Computed values

- C₁₄H₁₄N₁₂O₆Zn in P1̄, no. 2: HSE06 hybrid DFT computed least direct gap 4.16 eV, computed band gap with spin-orbit coupling 4.14 eV
- copper chromium titanium sulfide (CuCrTiS₄) in Cm, no. 8: r2SCAN meta-GGA distance to the next valence band of its spin 0.12 eV
- lanthanum bismuth telluride (La₅Bi₄Te) in Immm, no. 71: r²SCAN+rVV10 (remark: metallic, and in good metals electrons carry most of the heat) bulk over shear modulus 1.77, longitudinal sound speed 3.54 km/s, transverse sound speed 2.01 km/s, mean sound speed 2.23 km/s, Debye temperature 202 K, minimum lattice thermal conductivity 0.39 W/(m K)
- lead technetium oxide (PbTc₂O₆) in R3̄m, no. 166: r2SCAN meta-GGA resistivity times mean free path along worst axis 297 ×10⁻¹⁶ Ω m²
- NbSBr3 in C2/c: r²SCAN+rVV10 field gradient Vzz (Nb) -12.6 ×10²¹ V/m², field gradient's asymmetry (Nb) 0.11, quadrupole coupling size (Nb) 97.3 MHz, highest NQR line (Nb) 16.2 MHz, field gradient Vzz (S) 18.2 ×10²¹ V/m², field gradient's asymmetry (S) 0.08
- barium strontium palladium phosphide (BaSrPd₃P₃) in Immm, no. 71: r2SCAN meta-GGA interband ε2 (3 eV) 8.6, interband ε2 (5 eV) 6.2
- manganese iron oxide (Mn₃Fe₂O₈) in C2/m, no. 12: r²SCAN+U shifted to the HSE06 gap refractive index at 589 nm (at 29° from a) 2.29, refractive index at 589 nm (along b) 2.33, refractive index at 589 nm (at 41° from c) 2.60
- calcium bismuth sulfide (Ca₈Bi₅S) in I4̄, no. 82: r²SCAN+rVV10 mean Bader basin volume (Ca) 15.6 Å³, mean Bader basin volume (Bi) 52.1 Å³, mean Bader basin volume (S) 38.3 Å³
- NaRuOBr4 in C2/m: r²SCAN+rVV10 magnetic moment 0.00 μB/atom
- LaRh₆Si₃Sb in P6̄m2, no. 187: r2SCAN meta-GGA colour CIELAB (L*) 76, colour CIELAB (a*) 2, colour CIELAB (b*) 2, colour CIELAB (C*) 3
- radium strontium indium oxide (RaSr₂In₆O₁₂) in P6̄, no. 174: r²SCAN+SOC valence spin splitting 5 meV, conduction spin splitting 0.00 meV
- WCr in Imma: r2SCAN meta-GGA electrons per atom (filled shells, W 5d) 4.9, band centre from the Fermi level (filled shells, W 5d) -2.98 eV, electrons per atom (filled shells, Cr 3d) 5.1, band centre from the Fermi level (filled shells, Cr 3d) -2.28 eV
- MnAuGa in Immm: r2SCAN meta-GGA volume 16.3 Å³/atom
- rubidium copper sulfide (RbCu₃S₂) in C2/m, no. 12: r2SCAN meta-GGA bulk modulus 49 GPa
- strontium lanthanum gold germanide (SrLaAu₂Ge₂) in Imm2, no. 44: r2SCAN meta-GGA elastic constant (C11) 141 GPa, elastic constant (C12) 58.8 GPa, elastic constant (C13) 62.2 GPa, elastic constant (C22) 67.2 GPa, elastic constant (C23) 52.8 GPa, elastic constant (C33) 143 GPa
- Y₂Ag₂Zn₃ intermetallic in C2/m, no. 12: r2SCAN meta-GGA states at the Fermi level per eV per atom of its element (Y 4d) 1.04, states at the Fermi level per eV per atom of its element (Ag 4d) 0.045, states at the Fermi level per eV per atom of its element (Zn 3d) 0.008